* Ga2TeSe (P-6m2, No. 187), P-6m2 configuration, 0% heteroatomic pairs: MS1 (remark: doubtful: it includes the strain energy of another functional's geometry) energy relative to the P-6m2 order with 33% unlike pairs 0.124 meV/atom